We ran DSH on C10H6S2 (P-1) and found that its calculated smallest direct gap is 4.561 eV.
When CsNa2As (R-3m) is calculated with HSE06, the formation energy is -0.41 eV/atom.